Simulation summary

formula	space group	functional	mean atomic volume [Å^3/atom]
hexagonal IrB<sub>3</sub>	P-6m2	HSE	8
orthorhombic CaZnAl	Imma	r²SCAN	20
HfScTa4	F-43m	BEEF-vdW	20
YLuV2Se8	I-4	TM	24